compound & system & method & remark & highest harmonic wavenumber of the defect's atoms, with the host held [cm-1] & Bader charge of that F [e] \\
\hline
one F atom replacing one O atom in a-InGaZnO$_{4}$ & charge +1, as a fluoride ion, with F bonded to Ga at 2.02 Å, Zn at 2.07 Å, In at 2.24 Å & DFT (r2SCAN) & a learned potential made the glass & 392 & -0.79 \\
F_i in a-In-Ga-Zn-O (In:Ga:Zn = 1:3:6) & total charge -1, fluoride configuration, F forming a 1.99 Å bond to Ga and a 2.18 Å bond to Zn & DFT (r2SCAN) & a learned potential made the glass & 377 & -0.82 \\